DFT results

We ran r2SCAN+rVV10 on Rh2 adsorbed on NH2-terminated α-cristobalite SiO2(101) with 4.9 groups per nm² (most stable isomer lying flat on the surface) (remark: may include a change of the surface itself; an atom lies within the surface; the surface is metastable, as it has a lower form) and found that its d_min(Rh-Rh) in the cluster is 2.59 Å, its nearest-neighbor distance to a surface N atom is 2.04 Å, its cluster net charge from Bader analysis is -0.23 e, its cluster net spin magnetic moment from Hirshfeld analysis is 0.0 μ_B and its cluster/support interaction energy with the isolated cluster kept at its adsorbed geometry (positive for attraction) is 3.57 eV.